Calculated properties

Compound & Space group & Theory & Result \\
\hline
C6H2NF5 & Cc & r2SCAN+rVV10 & conduction-band density-of-states effective mass 0.64 m_e; effective density of states in the conduction band at room temperature 1.3e+19 cm^-3; gap to the next-higher conduction band 1.19 eV; hole mass 6.8 m_e; valence band DOS mass 11 m_e; effective density of states in the valence band at room temperature 9.4e+20 cm^-3 \\
CsGeON & No. 29 & r2SCAN & conduction-band density-of-states effective mass 0.35 m_e; effective density of states in the conduction band at room temperature 5.3e+18 cm^-3; gap to the next-higher conduction band 1.25 eV; hole mass 4.4 m_e; valence band DOS mass 6.9 m_e; effective density of states in the valence band at room temperature 4.5e+20 cm^-3 \\
Na2AgScF6 & No. 146 & r2SCAN & conduction-band density-of-states effective mass 0.66 m_e; effective density of states in the conduction band at room temperature 1.4e+19 cm^-3; gap to the next-higher conduction band 1.54 eV; hole mass 31 m_e; valence band DOS mass 34 m_e; effective density of states in the valence band at room temperature 4.9e+21 cm^-3 \\
Bi3B7O12 & No. 2 & r2SCAN & conduction-band density-of-states effective mass 0.78 m_e; effective density of states in the conduction band at room temperature 1.7e+19 cm^-3; gap to the next-higher conduction band 0.87 eV; hole mass 1.1 m_e; valence band DOS mass 2.7 m_e; effective density of states in the valence band at room temperature 1.1e+20 cm^-3 \\
Mg30NiCrO32 & No. 123 & r2SCAN+U & conduction-band density-of-states effective mass 13 m_e; effective density of states in the conduction band at room temperature 1.2e+21 cm^-3; CB1–CB2 separation within the CBM spin channel 0.01 eV; energy separation to the opposite-spin conduction band minimum 0.70 eV; hole mass 34 m_e; valence band DOS mass 7.8 m_e \\
Na3Ca2US6 & No. 12 & r2SCAN & conduction-band density-of-states effective mass 16 m_e; effective density of states in the conduction band at room temperature 1.6e+21 cm^-3; CB1–CB2 separation within the CBM spin channel 0.01 eV; valence band DOS mass 25 m_e; effective density of states in the valence band at room temperature 3.2e+21 cm^-3; E(VB) − E(VB−1) in the spin channel of the valence-band maximum 0.63 eV \\
copper(I) tetrathiomolybdate (Cu2MoS4) & No. 111 & r2SCAN+rVV10 & conduction-band density-of-states effective mass 2.0 m_e; effective density of states in the conduction band at room temperature 7.3e+19 cm^-3; gap to the next-higher conduction band 0.25 eV; hole mass 1.2 m_e; valence band DOS mass 2.0 m_e; effective density of states in the valence band at room temperature 7e+19 cm^-3 \\
CaAgP & No. 11 & r2SCAN & conduction-band density-of-states effective mass 0.12 m_e; effective density of states in the conduction band at room temperature 1.1e+18 cm^-3; gap to the next-higher conduction band 0.56 eV; hole mass 0.18 m_e; valence band DOS mass 0.26 m_e; effective density of states in the valence band at room temperature 3.3e+18 cm^-3 \\
Pr2(C2O4)(HPO3)2·4H2O & P-1 & r2SCAN & conduction-band density-of-states effective mass 16 m_e; effective density of states in the conduction band at room temperature 1.6e+21 cm^-3; gap to the next-higher conduction band 2.00 eV; hole mass 18 m_e; valence band DOS mass 18 m_e; effective density of states in the valence band at room temperature 1.9e+21 cm^-3 \\
dicesium sodium hexacyanocobaltate (Cs2NaCo(CN)6) & No. 14 & r2SCAN & conduction-band density-of-states effective mass 20 m_e; effective density of states in the conduction band at room temperature 2.2e+21 cm^-3; gap to the next-higher conduction band 0.00 eV; hole mass 17 m_e; valence band DOS mass 17 m_e; effective density of states in the valence band at room temperature 1.8e+21 cm^-3 \\
Li4CoMn3O8 & No. 12 & r2SCAN+U & conduction-band density-of-states effective mass 1.5 m_e; effective density of states in the conduction band at room temperature 4.6e+19 cm^-3; CB1–CB2 separation within the CBM spin channel 0.58 eV; energy separation to the opposite-spin conduction band minimum 1.07 eV; hole mass 1.9 m_e; valence band DOS mass 1.3 m_e \\
C12H18O2S & No. 2 & r2SCAN+rVV10 & conduction-band density-of-states effective mass 7.2 m_e; effective density of states in the conduction band at room temperature 4.8e+20 cm^-3; gap to the next-higher conduction band 0.03 eV; hole mass 14 m_e; valence band DOS mass 8.3 m_e; effective density of states in the valence band at room temperature 6e+20 cm^-3 \\
Sr4Fe3WO12 & No. 123 & r2SCAN+U & conduction-band density-of-states effective mass 1.4 m_e; effective density of states in the conduction band at room temperature 4e+19 cm^-3; CB1–CB2 separation within the CBM spin channel 1.81 eV; energy separation to the opposite-spin conduction band minimum 0.92 eV; hole mass 0.80 m_e; valence band DOS mass 2.6 m_e \\
RaY2CoO5 & No. 71 & r2SCAN+U & conduction-band density-of-states effective mass 0.77 m_e; effective density of states in the conduction band at room temperature 1.7e+19 cm^-3; CB1–CB2 separation within the CBM spin channel 0.26 eV; hole mass 5.2 m_e; valence band DOS mass 8.0 m_e; effective density of states in the valence band at room temperature 5.7e+20 cm^-3 \\
CsOs(PO4)2 & No. 147 & r2SCAN & conduction-band density-of-states effective mass 7.8 m_e; effective density of states in the conduction band at room temperature 5.4e+20 cm^-3; CB1–CB2 separation within the CBM spin channel 0.13 eV; hole mass 5.1 m_e; valence band DOS mass 6.1 m_e; effective density of states in the valence band at room temperature 3.8e+20 cm^-3 \\
C26H42Cl4N4O & P1 & r2SCAN+rVV10 & conduction-band density-of-states effective mass 14 m_e; effective density of states in the conduction band at room temperature 1.2e+21 cm^-3; gap to the next-higher conduction band 0.15 eV; valence band DOS mass 17 m_e; effective density of states in the valence band at room temperature 1.8e+21 cm^-3; splitting of the top two valence bands 0.05 eV \\
silver titanium phosphate (AgTi2(PO4)3) & No. 167 & r2SCAN & conduction-band density-of-states effective mass 16 m_e; effective density of states in the conduction band at room temperature 1.7e+21 cm^-3; gap to the next-higher conduction band 0.00 eV; hole mass 3.8 m_e; valence band DOS mass 6.6 m_e; effective density of states in the valence band at room temperature 4.3e+20 cm^-3 \\
AcPO4 & No. 14 & r2SCAN & conduction-band density-of-states effective mass 0.41 m_e; effective density of states in the conduction band at room temperature 6.7e+18 cm^-3; gap to the next-higher conduction band 0.67 eV; hole mass 4.5 m_e; valence band DOS mass 4.7 m_e; effective density of states in the valence band at room temperature 2.5e+20 cm^-3 \\
C6H9NO5S & No. 4 & r2SCAN+rVV10 & conduction-band density-of-states effective mass 5.7 m_e; effective density of states in the conduction band at room temperature 3.5e+20 cm^-3; gap to the next-higher conduction band 0.19 eV; hole mass 14 m_e; valence band DOS mass 10 m_e; effective density of states in the valence band at room temperature 8e+20 cm^-3 \\
LaAg3F6 & No. 14 & r2SCAN & conduction-band density-of-states effective mass 0.62 m_e; effective density of states in the conduction band at room temperature 1.2e+19 cm^-3; gap to the next-higher conduction band 2.14 eV; hole mass 5.5 m_e; valence band DOS mass 14 m_e; effective density of states in the valence band at room temperature 1.3e+21 cm^-3 \\
trivanadium pentoxide (V3O5) & No. 2 & r2SCAN+U & conduction-band density-of-states effective mass 4.6 m_e; effective density of states in the conduction band at room temperature 2.5e+20 cm^-3; CB1–CB2 separation within the CBM spin channel 0.05 eV; energy separation to the opposite-spin conduction band minimum 0.90 eV; hole mass 3.8 m_e; valence band DOS mass 3.6 m_e \\
Rb2CeBr2Cl4 & I4/mmm & r2SCAN+rVV10 & conduction-band density-of-states effective mass 40 m_e; effective density of states in the conduction band at room temperature 6.2e+21 cm^-3; gap to the next-higher conduction band 0.20 eV; hole mass 1.8 m_e; valence band DOS mass 4.8 m_e; effective density of states in the valence band at room temperature 2.6e+20 cm^-3 \\
two-layer pseudowollastonite (CaSiO3) & C2/c & r2SCAN & conduction-band density-of-states effective mass 0.48 m_e; effective density of states in the conduction band at room temperature 8.5e+18 cm^-3; gap to the next-higher conduction band 1.36 eV; hole mass 4.4 m_e; valence band DOS mass 6.4 m_e; effective density of states in the valence band at room temperature 4.1e+20 cm^-3 \\
C17H16N4S & P-1 & r2SCAN+rVV10 & conduction-band density-of-states effective mass 3.9 m_e; effective density of states in the conduction band at room temperature 1.9e+20 cm^-3; gap to the next-higher conduction band 0.34 eV; hole mass 8.8 m_e; valence band DOS mass 5.8 m_e; effective density of states in the valence band at room temperature 3.5e+20 cm^-3 \\
Sr2CoPdO6 & P-1 & r2SCAN+U & conduction-band density-of-states effective mass 8.1 m_e; effective density of states in the conduction band at room temperature 5.8e+20 cm^-3; CB1–CB2 separation within the CBM spin channel 0.83 eV; hole mass 8.4 m_e; valence band DOS mass 6.2 m_e; effective density of states in the valence band at room temperature 3.9e+20 cm^-3 \\
Cs2PbMgI6 & No. 225 & r2SCAN+rVV10 & conduction-band density-of-states effective mass 0.71 m_e; effective density of states in the conduction band at room temperature 1.5e+19 cm^-3; gap to the next-higher conduction band 1.80 eV; hole mass 1.3 m_e; valence band DOS mass 5.2 m_e; effective density of states in the valence band at room temperature 3e+20 cm^-3 \\
BaHf4N6 & Cmcm & r2SCAN & conduction-band density-of-states effective mass 1.0 m_e; effective density of states in the conduction band at room temperature 2.5e+19 cm^-3; gap to the next-higher conduction band 0.00 eV; hole mass 1.5 m_e; valence band DOS mass 2.6 m_e; effective density of states in the valence band at room temperature 1e+20 cm^-3 \\
Ag2HgGeTe3S & Cm & r2SCAN+rVV10 & conduction-band density-of-states effective mass 0.16 m_e; effective density of states in the conduction band at room temperature 1.6e+18 cm^-3; gap to the next-higher conduction band 1.08 eV; hole mass 0.43 m_e; valence band DOS mass 0.72 m_e; effective density of states in the valence band at room temperature 1.5e+19 cm^-3 \\
SrCa3F8 & No. 221 & r2SCAN & conduction-band density-of-states effective mass 0.58 m_e; effective density of states in the conduction band at room temperature 1.1e+19 cm^-3; gap to the next-higher conduction band 0.70 eV; hole mass 2.9 m_e; valence band DOS mass 5.9 m_e; effective density of states in the valence band at room temperature 3.6e+20 cm^-3 \\
La5Si3N9 & No. 64 & r2SCAN & conduction-band density-of-states effective mass 2.2 m_e; effective density of states in the conduction band at room temperature 8.1e+19 cm^-3; gap to the next-higher conduction band 0.00 eV; hole mass 1.5 m_e; valence band DOS mass 2.1 m_e; effective density of states in the valence band at room temperature 7.5e+19 cm^-3 \\
C7H8ClNO & P21/c & r2SCAN+rVV10 & conduction-band density-of-states effective mass 7.8 m_e; effective density of states in the conduction band at room temperature 5.5e+20 cm^-3; gap to the next-higher conduction band 0.00 eV; hole mass 8.9 m_e; valence band DOS mass 16 m_e; effective density of states in the valence band at room temperature 1.6e+21 cm^-3 \\
Na4PbGe2Te6 & No. 5 & r2SCAN+rVV10 & conduction-band density-of-states effective mass 0.80 m_e; effective density of states in the conduction band at room temperature 1.8e+19 cm^-3; gap to the next-higher conduction band 0.65 eV; hole mass 1.1 m_e; valence band DOS mass 3.0 m_e; effective density of states in the valence band at room temperature 1.3e+20 cm^-3 \\